Simulation summary

1. NbTi₃Zr₂N₆ [No. 25], neutral zirconium vacancy (V_Zr) (site 2 of 2), 48-atom cell, from the pure elements: r²SCAN ΔEf 3.1 eV
2. PdMnP [No. 129], neutral manganese vacancy (V_Mn), 24-atom cell, from the pure elements: MACE-MPA-0 (machine-learned potential) ΔEf 1.1 eV